Simulation summary

DD-RSH-CAM with spin-orbit coupling gives La$_2$TaSbO$_8$ (space group P2, No. 3) a theoretical energy band gap of 6.48 eV.
Experimentally, NaSbSe2 (Fm-3m) has a band gap of 1.3 eV (298 K, approximate). r²SCAN+rVV10 predicts that NaSbSe$_2$ (space group C2/c, No. 15) has a theoretical energy band gap of 0.79 eV.
HSE06+D3 predicts that (Br$_2$)(Cl$_2$)(ICl$_3$) (space group P1, No. 1) has a theoretical energy band gap of 2.74 eV.
HSE06 hybrid DFT gives HoClF2 (space group P42/mnm) (remark: 4f levels left out) a theoretical energy band gap of 7.17 eV.